First-principles data

With LDA, we obtain for a neutral Sb-site vacancy (VSb) in trigonal Hf6NiSb2 (P31m) (27-atom cell) a density of states N(E) averaged over approximately E_F ± 0.4 eV of 0.860 states/eV per atom.
Calculations on In at the Si position (InSi) (10-fold site) in rhombohedral RuPdSi4 (R-3m) (1 in 16) with LDA yield a density of states N(E) averaged over approximately E_F ± 0.4 eV of 0.394 states/eV per atom.
Calculations on a neutral Mg-site vacancy (VMg) (site 2 of 9) in monoclinic Mg17Tl6Al6 (C2) (29-atom cell) with LDA (remark: doubtful) yield a density of states N(E) averaged over approximately E_F ± 0.4 eV of 0.350 states/eV per atom.
Calculations on hexagonal Zr2Ti3Nb (P-6m2) with r²SCAN yield a density of states N(E) averaged over approximately E_F ± 0.4 eV of 1.144 states/eV per atom.
With GGA-PBEsol, we obtain for orthorhombic TlZn3 (Immm) a density of states N(E) averaged over approximately E_F ± 0.4 eV of 0.334 states/eV per atom and a maximum phonon frequency at Γ (simulation cell) of 174.1 cm-1.
With GGA-PBE, we obtain for a neutral W-on-Al antisite (site 4 of 5) in WMoAl10 (P312) (36-atom cell) a density of states N(E) averaged over approximately E_F ± 0.4 eV of 0.291 states/eV per atom.
With GGA-PBE, we obtain for a neutral Nb-on-Al antisite in Nb2AlC MAX phase (P63/mmc) (32-atom cell) a density of states N(E) averaged over approximately E_F ± 0.4 eV of 0.433 states/eV per atom.
With GGA-PBEsol, we obtain for a neutral N-site vacancy (VN) (next to 4 Ti and 2 Zr) in orthorhombic ordered Zr0.75Ti1.25N (Amm2) (24-atom cell) a density of states N(E) averaged over approximately E_F ± 0.4 eV of 0.640 states/eV per atom.
With WC+SOC, we obtain for Ag3Pd (Pm-3m) a density of states N(E) averaged over approximately E_F ± 0.4 eV of 0.276 states/eV per atom.
Calculations on N at the C position (NC) (next to 6 Zr) in rhombohedral ordered Hf0.6Zr0.4C (R-3m) (20% N) with LAK yield a density of states N(E) averaged over approximately E_F ± 0.4 eV of 0.139 states/eV per atom.
With vdW-DF2, we obtain for trigonal SnC3Si12 (P3m1) a density of states N(E) averaged over approximately E_F ± 0.4 eV of 0.121 states/eV per atom.
Calculations on a neutral Ba vacancy in BaAl4 (I4/mmm) (under +1.5% of biaxial strain in the (001) plane, 25-atom cell) with revPBE+D3(BJ) yield a density of states N(E) averaged over approximately E_F ± 0.4 eV of 0.314 states/eV per atom.